{"compound": "Li5EuS4", "space_group": "R-3m", "method": "r2SCAN meta-GGA", "cell volume per atom [Å³/atom]": 18.6}
{"compound": "α-Mn2GeO4", "method": "r2SCAN meta-GGA", "cell volume per atom [Å³/atom]": 12.1}